DFT results

amorphous InGaZnO4 quenched at 3 K/ps, O atom (bonded to 1 In, 2 Ga and 1 Zn; to 1 In, 1 Ga and 1 Zn without the defect; 2.60 Å from the defect) at an O vacancy holding one H (charge +1; as H on metal; the missing O was bonded to 3 Ga; nearest metals Ga at 1.6 Å, Ga at 2.1 Å, Ga at 2.7 Å, Ga at 2.8 Å and In at 3.3 Å)
functional: DFT-r2SCAN
remark: such values missed their lab check; a learned potential made the glass; includes a lasting rearrangement of the glass
¹⁷O quadrupolar coupling constant C_Q: 3.96 MHz
electric field gradient asymmetry parameter: 0.55

a-InGaZnO (In:Ga:Zn = 1:2:1), O atom (bonded to 3 Ga; 3.26 Å from the defect) at interstitial H (charge -1; as H on metal; nearest metals Zn at 1.6 Å, In at 2.2 Å, Ga at 2.2 Å, Ga at 3.3 Å and Zn at 3.6 Å)
functional: DFT-r2SCAN
remark: such values missed their lab check; a learned potential made the glass; usually not the lowest form at this charge; includes a lasting rearrangement of the glass
¹⁷O quadrupolar coupling constant C_Q: 4.31 MHz
electric field gradient asymmetry parameter: 0.60